First-principles data

| crystal | symmetry | system | theory | remark | result |
|---|---|---|---|---|---|
| TiAl | P4/mmm | cleavage fracture on (101) planes, L10 structure, cut between atomic planes 1.42 Å apart, with Ti and Al outermost on both sides | DFT-r2SCAN | not checked against measurements; r2SCAN probably overstates the clean faces' magnetism | relaxed cleavage energy (sum over both faces, 1×1 cell) 4.21 J/m²; rigid decohesion energy (sum over both surfaces, no relaxation) 4.29 J/m²; theoretical cohesive strength for rigid-block separation 24.9 GPa; critical opening δ_c at peak cohesive stress 0.69 Å; unrelaxed work of separation per bond broken 0.50 eV |
| RhSi | P213 | cleavage fracture on (110) planes, B20 structure, cut between atomic planes 0.44 Å apart, with Si outermost on both sides | RPBE on rescaled r2SCAN geometries | not checked against measurements | relaxed cleavage energy (sum over both faces, 1×1 cell) 2.66 J/m²; rigid decohesion energy (sum over both surfaces, no relaxation) 3.00 J/m²; σ_max of the rigid traction–separation curve (estimated at the r²SCAN peak position) 26.4 GPa |